The B<sub>Al</sub>–V<sub>N</sub> center in wurtzite AlN in P6<sub>3</sub>mc (charge +3, atom: Al with 4 N at 1.82 to 2.21 Å and 2 Al at 2.64 Å, 2.6 Å from the defect) was studied in PBEsol ΔSCF on r2SCAN geometries (remark: such values missed their lab check, which had only other elements), where its ΔBE(Al 2p) vs. defect-free bulk equals 1.64 eV.